Computed values

a (11-20)-oriented HfTi2C2 surface (space group R-3m, #166) (7.9 Å thin film) was studied in DFT (PBEsol), where its mean density of states in a window of roughly ±0.2 eV centred on EF equals 0.691 states/eV per atom.

a (010)-oriented Ba3In2Ge2 surface (space group Immm, #71) (10.1 Å thin film) was studied in hybrid DFT (HSE06), where its mean density of states in a window of roughly ±0.2 eV centred on EF equals 0.569 states/eV per atom.

The (110) surface of Y5GaAl4 (space group P4/mmm) (10.1 Å film) was studied in HISS, where its mean density of states in a window of roughly ±0.2 eV centred on EF equals 0.419 states/eV per atom.

Within r2SCAN+SOC, Nb3VN4 (space group P3m1, #156) is found to have a mean density of states in a window of roughly ±0.2 eV centred on EF of 0.374 states/eV per atom.

Within PBEsol+SOC, a (100)-oriented TiNi8 surface (space group I4/mmm, #139) (3.7 Å thin film) is found to have a mean density of states in a window of roughly ±0.2 eV centred on EF of 1.660 states/eV per atom, a largest local spin magnetic moment μ_spin of 0.684 μB and a largest orbital moment magnitude on any atom of 0.051 μB.

Within hybrid DFT (HSE06), a (100)-oriented Mg2Ga2Al3 surface (space group C2/m, #12) (4.7 Å thin film) is found to have a mean density of states in a window of roughly ±0.2 eV centred on EF of 0.339 states/eV per atom.

a (110)-oriented ZrFeRhGa surface (space group F-43m, #216) (8.6 Å thin film) was studied in DFT (LDA), where its mean density of states in a window of roughly ±0.2 eV centred on EF equals 0.835 states/eV per atom, its spin polarisation near the Fermi level equals -57.45 % and its largest local spin magnetic moment μ_spin equals 2.005 μB.

a (001)-oriented ZrCoGe surface (space group Pnma, #62) (3.6 Å thin film) was studied in DFT (LDA), where its mean density of states in a window of roughly ±0.2 eV centred on EF equals 1.142 states/eV per atom.

Zr2Ru3PdSi3 (space group Amm2) was studied in r2SCAN+D3(BJ), where its mean density of states in a window of roughly ±0.2 eV centred on EF equals 0.630 states/eV per atom.

Within mBEEF, a (100)-oriented MoPtNi2 surface (space group I4/mmm, #139) (5.6 Å thin film) is found to have a mean density of states in a window of roughly ±0.2 eV centred on EF of 1.012 states/eV per atom.

Within r2SCAN+D3(BJ), ordered PdTeSe0.5S0.5 (space group P3m1, #156) is found to have a mean density of states in a window of roughly ±0.2 eV centred on EF of 0.387 states/eV per atom.

Within rVV10, a sheet of Hf3TaS2Se6 (space group P2/m) (2 layers) (remark: doubtful) is found to have a mean density of states in a window of roughly ±0.2 eV centred on EF of 0.389 states/eV per atom.

a (110)-oriented IrAl3 surface (space group Pnma, #62) (7.8 Å thin film) was studied in sX-LDA, where its mean density of states in a window of roughly ±0.2 eV centred on EF equals 0.294 states/eV per atom.

Within hybrid DFT (HSE06), a (110)-oriented Rh3PtAl4 surface (space group P4/mmm, #123) (4.1 Å thin film) is found to have a mean density of states in a window of roughly ±0.2 eV centred on EF of 0.340 states/eV per atom.

Within hybrid DFT (HSE06), a (10-10)-oriented Ca2MgRh3 surface (space group P63/mmc, #194) (14.2 Å thin film) is found to have a mean density of states in a window of roughly ±0.2 eV centred on EF of 0.508 states/eV per atom.

a (101)-oriented MnCo5 surface (space group P4/mmm, #123) (4.7 Å thin film) was studied in DFT (r2SCAN), where its mean density of states in a window of roughly ±0.2 eV centred on EF equals 0.644 states/eV per atom, its spin polarisation near the Fermi level equals -58.64 % and its largest local spin magnetic moment μ_spin equals 3.794 μB.

Au5Sn4 (space group I4/m, #87) was studied in DFT (r2SCAN), where its mean density of states in a window of roughly ±0.2 eV centred on EF equals 0.414 states/eV per atom.

The (101) surface of RuCo4Al5 (space group P4/mmm) (11.2 Å film) was studied in DFT (PBEsol), where its mean density of states in a window of roughly ±0.2 eV centred on EF equals 0.631 states/eV per atom, its spin polarisation near the Fermi level equals -16.83 % and its largest local spin magnetic moment μ_spin equals 1.465 μB.

a (010)-oriented Au4Ag3 surface (space group Immm, #71) (10.2 Å thin film) was studied in hybrid DFT (HSE06), where its mean density of states in a window of roughly ±0.2 eV centred on EF equals 0.242 states/eV per atom.

a (100)-oriented BaScSi surface (space group P4/nmm, #129) (7.2 Å thin film) was studied in WC, where its mean density of states in a window of roughly ±0.2 eV centred on EF equals 1.277 states/eV per atom.

Within DFT (r2SCAN), a (10-10)-oriented Nb6CN2 surface (space group P-31m, #162) (4.6 Å thin film) is found to have a mean density of states in a window of roughly ±0.2 eV centred on EF of 0.661 states/eV per atom.

A slab model of the (0001) surface of Mg2CuAl (thickness ≈ 13 Å, indices referred to the ordered cell, Zn substituted for the outermost Mg) was studied in hybrid DFT (HSE06), where its mean density of states in a window of roughly ±0.2 eV centred on EF equals 0.254 states/eV per atom.

a (110)-oriented TaCu2Zn3 surface (space group P4/mmm, #123) (8.0 Å thin film) was studied in DFT (LDA), where its mean density of states in a window of roughly ±0.2 eV centred on EF equals 0.492 states/eV per atom.

a (10-10)-oriented AgIn surface (space group P6/mmm, #191) (8.2 Å thin film) was studied in DFT (PBEsol) (remark: doubtful), where its mean density of states in a window of roughly ±0.2 eV centred on EF equals 0.340 states/eV per atom.